Computed values

We ran GW (G₀W₀@HSE06) on potassium mercury selenide (K2HgSe) (#225) and found that its calculated band-gap energy is 2.74 eV.
When molybdenum titanium carbide (MoTi4C5) (#87) is calculated with PET-OMAD-S (machine-learned potential), the E_form is -0.80 eV/atom.
When MoNiGa intermetallic (#189) is calculated with PBEsol, the E_form is -0.08 eV/atom.
We ran PBEsol on cesium barium manganese bromide (Cs2BaMnBr6) (#164) (fixed Cs2SrMnBr6 cell) (remark: without LO-TO splitting) and found that its maximum zone-center phonon frequency (no LO-TO splitting) is 192 cm⁻¹.
We ran LDA on Zr3S5Te (P3m1) and found that its E_form is -1.55 eV/atom.
When CaClI (#12) (+3% strain applied along the [001] axis) is calculated with SevenNet-l3i5+D3(BJ) (machine-learned potential), the strain energy is 2.502 meV per atom and the tension-positive uniaxial stress is 0.793 GPa.
We ran HSE06 on lead lanthanum tin oxide (PbLa2SnO6) (#146) and found that its calculated band-gap energy is 3.79 eV.
When VRuCo2 intermetallic (#123) is calculated with AM05, the calculated band-gap energy is 0.00 eV.
We ran PET-MAD-S 1.6 (machine-learned potential) on Hg4ZnS4Te (Imm2) and found that its atomic volume is 26.3 Å3/atom.
We ran rSCAN on tetragonal yttrium dicarbide (#139) (under biaxial strain of -1% in the (001) plane) and found that its D(E) averaged from about 0.2 eV below to about 0.2 eV above E_F is 0.244 states/eV per atom, its average band velocity magnitude at E_F is 9.606 10⁵ m/s, its strain energy is 2.514 meV per atom and its mean biaxial stress (tension positive) is -2.840 GPa.
We ran PET-OMat-S (machine-learned potential) on Mg2Cd2Zn2TeSe5 (#6) and found that its aggregate shear-wave velocity V_S is 1.919 km/s and its elastic-constant Debye temperature T_D is 211.1 K.
We ran PBEsol on titanium tin oxide (Ti2Sn2O7) (#12) and found that its compression modulus is 96 GPa.
When titanium tungsten oxide (Ti6WO12) (#148) is calculated with r2SCAN, the mass per unit volume is 5.620 g/cm^3, the ⟨d_NN⟩ is 1.979 Å, the lattice parameter along the a axis is 9.068 Å, the lattice parameter c is 8.253 Å and the average distance from the Ti site to its 6 nearest neighbors is 2.031 Å.
We ran HSE06 on ordered Zn0.25Cd0.75S0.25Se0.5Te0.25 (#8) (+3% strain applied along the [010] axis) and found that its calculated band-gap energy is 1.49 eV.
When strontium lanthanum palladium phosphide (SrLaPd2P2) (#164) is calculated with PBEsol, the atomic volume is 20.9 Å3/atom.
When FeAsTe (P21/c) (-3% uniaxial strain along [010]) is calculated with PBEsol+DMFT, the largest paramagnetic-state d-shell local moment at long times is 0.000 μB and the largest instantaneous d-shell magnetic moment is 1.592 μB.